Crystal	Case	Method	Remark	Result
reaction 17 NiSi(s) + Ni(CH2CHCH2)Cp(g) → 9 Ni2Si(s) + 8 SiC(s) + 5 H2(g)	-	rev-vdW-DF2	this method missed its lab check, putting depositions too far uphill	E_elec(products) − E_elec(reactants) -3.74 eV; reaction free energy ΔG(T = 200 °C, pi = 1 bar for each gas) -6.49 eV; reaction free energy ΔG(T = 300 °C, pi = 1 bar for each gas) -6.87 eV; reaction free energy ΔG(T = 400 °C, pi = 1 bar for each gas) -7.23 eV
OH-terminated α-quartz SiO2(0001) (geminal silanols, 9.7 OH/nm²)	etch step (*O)2SiF2 + H2S(g) → (*O)SiF2(SH) + *OH (H2S breaking the Si-O back bond), in-plane cell area of 1.44 nm²	r²SCAN+rVV10	charges from the smooth valence density	transition-state Bader charge q of the reacting oxygen atom -1.52 e; transition-state Bader charge q of the reacting silicon atom 3.17 e; transition-state Bader charge q of the reacting sulfur atom -0.41 e; transition-state Bader charge q of the reacting hydrogen atom 0.41 e
Mo-doped polar orthorhombic (Pca2_1) Hf0.5Zr0.5O2 with Mo on 12.5% of the cation sites and compensating vacancies on 6.25% of the cation sites	unstressed, disorder represented by a single Zr14Hf12Mo4O64 quasirandom cell	DFT (r2SCAN)	not checked against measurements; the polar phase is strongly distorted	average high-frequency dielectric constant ε∞ 5.01
cyclo[CCCCHCHCH]* on Al-terminated RuAl(100)	-	optB88-vdW//rev-vdW-DF2	the same calculation in rev-vdW-DF2 missed its lab check	ΔEf [CH4(g)/H2(g) reference] 7.32 eV
N_O defect in a-In-Ga-Zn-O with a cation ratio of In:Ga:Zn = 5:1:6	first coordination shell of the O site before defect formation: Zn 2.02 Å, In 2.14 Å, Zn 2.24 Å, In 2.36 Å	hybrid DFT (HSE06)	a learned potential made the glass; not checked against measurements, and a related check on crystals missed; one site in one model	reaction energy ΔE for V_O (charge 0) + ½N2 → filled site (charge -1) with EF at the conduction band minimum (negative if favourable) 1.34 eV; reaction energy ΔE for V_O (charge +2) + ½N2 → filled site (charge -1) with EF at the conduction band minimum (negative if favourable) 1.53 eV
dissociation step MoO(NH)(OH)(ad) → MoO(OH)(ad) + NH(ad) on β-Mo2N(001) with mixed Mo/N termination	-	harmonic transition-state theory on r²SCAN+rVV10//rev-vdW-DF2	the same calculation in rev-vdW-DF2 missed its lab check on barriers	log₁₀ of the forward rate constant kf (s⁻¹) at 200 °C 3.7; log₁₀ of the forward rate constant kf (s⁻¹) at 300 °C 5.3; log₁₀ of the forward rate constant kf (s⁻¹) at 400 °C 6.4; base-10 logarithm of the per-site reverse rate constant in s⁻¹ at 300 °C and unit coverages 1.5
Ge-doped β-Ga2O3 (C2/m, 2.5% of Ga sites substituted, 9.5×10²⁰ cm⁻³)	neutral dopant in a periodic supercell, site coordinated by 4 O, undoped r2SCAN lattice parameters, Cs site symmetry, without SOC	HSE06 on r²SCAN geometries	this method missed its lab check; another form is close in energy, and other methods may prefer it	Fermi level with the valence band maximum set to zero 5.044 eV; absorption-edge blueshift 0.907 eV; electron optical effective mass 0.405 m0; bare plasma frequency ωp 1.80 eV
gaseous InClBr	name: bromochloroindium	B2GP-PLYP-D3(BJ)//ωB97X-D3(BJ)	not checked against measurements	IE_v 8.90 eV; adiabatic ionization potential 7.96 eV; E(neutral) − E(anion) with both at the neutral equilibrium geometry 2.73 eV; EA_ad 3.33 eV; anion VDE 3.71 eV
isolated F⁰–Tc⁰ atom pair	state: lowest found, energy reference: free atoms	scalar-relativistic ωB97M-V	not checked against measurements	V(r = 0.5 Å) 779.1 eV; V(r = 0.6 Å) 424.2 eV; V(r = 0.7 Å) 231.6 eV; V(r = 0.8 Å) 130.3 eV; V(r = 0.9 Å) 75.54 eV; V(r = 1 Å) 44.38 eV
the product complex of the gas-phase reaction Hf(CH3O)3Cp + C6H5OH → Hf(OC6H5)(CH3O)2Cp + CH3OH	singlet; second reactant: a molecular model of a phenolic hydroxyl; surface modeled: an oxidised carbon mask, or a resist	PBE0-D3(BJ)//ωB97X-D3(BJ)	not checked against measurements	relative enthalpy ΔH at 298 K (isolated reactants taken as zero) -45.4 kJ/mol
unmodified tungsten (110)	ordered monolayer of the thiol C6H6S (R-SH → RS* + ½ H2, R = phenyl)	optB88-vdW on rev-vdW-DF2 geometries	not checked against measurements; a small difference, which magnifies errors	reaction energy per additional molecule as coverage goes from 3.54 to 4.04 nm⁻² (negative if favourable) -1.9 eV; reaction energy per additional molecule as coverage goes from 4.04 to 4.72 nm⁻² (negative if favourable) -2.9 eV
the gas-phase dissociative ionization e⁻ + SiF4(NH3) → SiF4 + NH3⁺ + 2 e⁻	-	r²SCAN-D4//ωB97X-D3(BJ)	not checked against measurements	thermodynamic threshold (T = 0 K) 10.29 eV